{"formula": "P-3m1 La2O3(0001) on Fd-3m Si(111), fit 2", "xc": "r²SCAN+rVV10 with HSE06 band edges", "electron barrier from the substrate into the film [eV]": 1.90, "experiment": "the interface of Si with La2O3: conduction band offset = 2.3 eV (in size, film, XPS)"}
{"formula": "WSe2(0001) deposited on cubic C(111)", "xc": "r²SCAN+rVV10 with HSE06 band edges", "electron barrier from the substrate into the film [eV]": -2.50}